* m-HfO₂(1̄11), clean surface, reaction Hf* + TiF4(g) → [1 Ti in Hf's place]* + HfF4(g) at a top Hf atom (originally bonded to 6 O), 1.31 nm² cell: r2SCAN+rVV10 (remark: not checked against measurements) reaction energy of the conversion 0.87 eV
* IrCl(CO)₃ + AlH₃ → IrH(CO)₃ + AlH₂Cl (gas-phase ligand exchange): ωB97X-D3(BJ) Ir-H distance (new bond in the first product) 1.65 Å, Ir-H Mayer bond order (new bond in the first product) 0.78, Hirshfeld charge on the Ir in the first product -0.10 e, Al-Cl distance (new bond in the second product) 2.10 Å, Al-Cl Mayer bond order (new bond in the second product) 1.18, Hirshfeld charge on the Al in the second product 0.52 e